Simulation summary

With PET-MAD-S 1.6 (machine-learned potential), we obtain for AgCl₂In in No. 166 a formation energy of -0.8 eV atom⁻¹.